Calculated properties

| Formula | Space group | System | Functional | Remark | Defect–dislocation interaction energy at defect charge q = +2, with attraction counted as positive [eV] |
|---|---|---|---|---|---|
| SiC | P63mc | S on C's site at the Si core of the Frank partial of vacancy type, 4H polytype, Burgers vector 1/4[0001], line along ⟨11-20⟩, fault plane (0001), lowest core structure found, one defect per 12.3 Å of line | dielectric-dependent r2SCAN hybrid on r2SCAN geometries | the same calculation in r2SCAN missed its lab check in Si | 1.85 |